{"formula": "Ag6 Bi1 Ga1", "sg": "#25", "case": "biaxially strained by -2.25% in the (001) plane, cell otherwise fixed", "xc": "DFT-PBE", "remark": "doubtful", "energy relative to the unstrained structure [meV/atom]": 10.50}